Calculated properties

compound & symmetry & experiment & functional & result \\
\hline
CsCrBr3 & C2/c & - & r2SCAN+rVV10 & energy of formation -1.47 eV per atom \\
LiMnO$_2$ (lithium manganese(III) oxide) & Cm & LiMnO2 (orthorhombic, Pmmn): density 4.2 g/cm³ & r²SCAN & density 4.19 g/cm³; energy above competing phases 20 meV/atom; cohesive energy 4.80 eV/atom \\
Li$_3$PS$_4$ (lithium thiophosphate) & I$\bar{4}$2m & - & r²SCAN & density 1.91 g/cm³; energy above competing phases 10 meV/atom; cohesive energy 3.56 eV/atom \\
OsInGa2 & P21/c & - & r²SCAN & density 9.50 g/cm³; energy above competing phases 7 meV/atom; cohesive energy 4.27 eV/atom \\
CaRuGe & P4/nmm & - & GGA-PBEsol & volume 20.2 Å³ per atom \\
Nb5B2P & I4/mcm & - & GGA-PBEsol & calculated band gap 0.00 eV \\
ordered In$_{0.5}$Al$_{1.5}$Te$_3$ & Cm & - & r²SCAN & density 4.12 g/cm³; cohesive energy 3.19 eV/atom \\
Sr$_2$SbF & Pmmn & - & r²SCAN & net moment 0.00 μB per atom \\